Simulation summary

| Formula | Space group | System | Theory | Mean Fermi velocity [×10⁵ m/s] |
|---|---|---|---|---|
| zirconium diarsenide | Pnma | r2SCAN-relaxed structure, b < a < c | LAK | 4.97 |